According to r2SCAN, the Mg-Al compound Mg3Al8 (space group C2/m, #12) has a reflectance (450 nm) of 88 %, a reflectance (550 nm) of 87 %, a reflectance (633 nm) of 85 % and a reflectance (650 nm) of 84 %.
According to r2SCAN with spin–orbit coupling, C15 CaNi2 (space group Fd-3m, #227) has an orbital moments (spins along a, Ni) of 0.019 μB.